First-principles data

[PET-OMat-S (machine-learned potential)] WTi2S6 in P-31m, #162: E_form = -0.89 eV per atom
[DFT (PBEsol)] Y3IrCu2Al3 in P-62m, #189: V/N = 18.8 Å3/atom
[r2SCAN+D3(BJ)-ATM] BaRh2In in P63/mmc, #194, (10-10) surface plane, 4.0 Å film (remark: doubtful): N(E) within ~0.2 eV of E_F = 1.157 states/eV per atom
[mBEEF] Pb2O3 in Pnma, #62 (remark: doubtful: it includes the strain energy of another functional's geometry): E_form = -1.01 eV per atom; vs expt.: Pb2O3 (P21/c): formation enthalpy -491.7 kJ/mol (298 K)
[r2SCAN meta-GGA] GeSc2Te4 in I-4m2, #119, (100) surface plane, 5.8 Å film: calculated bandgap = 0.94 eV
[MGGAC] ordered InP0.5As0.5 in Pmn21, #31, (100) surface plane, 10.6 Å film: IP = 5.64 eV
[r2SCAN meta-GGA] RhZn, slab model of the (110) surface, about 10 Å thick, with Ag for the outermost Rh: vacuum work function = 4.69 eV
[r2SCAN meta-GGA] CuFeSb in P4/nmm, #129, (100) surface plane, 3.8 Å film: mean nearest-neighbour distance = 2.528 Å, slab thickness d between the centres of the outermost atoms = 2.992 Å, minimum nearest-neighbour distance = 2.384 Å
[PET-OMat-S (machine-learned potential)] La2Fe3 in P-3m1, #164 (remark: doubtful: it relaxed to a cell whose proportions differ from the given one's by over 8%): Voigt–Reuss–Hill shear modulus = 25.36 GPa, modulus of elasticity (Hill average) = 61.22 GPa, elastic stiffness c11 = 86.19 GPa, elastic stiffness c12 = 28.14 GPa, elastic stiffness c13 = 13.67 GPa, elastic stiffness c33 = 48.02 GPa
[HSE06 hybrid DFT] CuBiSF2 in Cmcm, #63, (110) surface plane, 11.0 Å film: EA = 3.01 eV
[r2SCAN+SOC] Ag4Cu3 in C2/m, #12, (110) surface plane, 10.9 Å film: vacuum work function = 4.26 eV
[LDA+U] Ca4NiO6 in R-3c, Pd substituting for Ni, 1 in 4: calculated largest spacing between adjacent energy levels near the Fermi level = 1.480 eV, calculated E_LUMO − E_HOMO = 1.480 eV
[DFT (PBEsol)] BeHg6Te7 in R3, Zn substituting for Hg (site 1 of 2), 1 in 12: substitution energy = -0.45 eV
[OFR2] Sc6MoAs2 in P-62m: N(E) within ~0.2 eV of E_F = 0.614 states/eV per atom
[r2SCAN meta-GGA] Ag3Sn in Imm2, #44, (100) surface plane, 9.4 Å film: mean nearest-neighbour distance = 2.819 Å, slab thickness d between the centres of the outermost atoms = 8.153 Å, minimum nearest-neighbour distance = 2.713 Å
[r2SCAN meta-GGA] ScRu4Sn3 in I4/mmm, #139, (100) surface plane, 4.5 Å film: mean nearest-neighbour distance = 2.676 Å, slab thickness d between the centres of the outermost atoms = 2.642 Å, minimum nearest-neighbour distance = 2.671 Å
[DFT (PBEsol)] RbLi2AcBi2 in C2/m, #12: V/N = 32.6 Å3/atom
[HSE06 hybrid DFT] SrZnCl4 in I41/a: V/N = 25.8 Å3/atom
[LDA+U] Ca2ZnO3 in Immm, #71: bulk modulus K = 145 GPa
[HSE06 hybrid DFT] Mg4La3 in I4/mmm, #139, La(i)⁰ center, 35-atom cell, La-rich (remark: doubtful: it includes the strain energy of another functional's geometry): defect formation enthalpy ΔH_f = 1.49 eV
[PET-OMat-S (machine-learned potential)] ordered FePd6Zn0.5Hg0.5 in I4/mmm, #139: E_form = -0.16 eV per atom
[DFT (PBEsol)] Ru5NiAl6 in P4/mmm, #123, Mn(Ru) center (site 3 of 3), 1 in 20: substitution energy = 0.74 eV
[r2SCAN meta-GGA] Ca4Ag4Bi3Sb in Pm, #6: E_form = -0.68 eV per atom
[DFT (PBEsol)] BeCd2Te3 in Cmc21, #36: V/N = 29.3 Å3/atom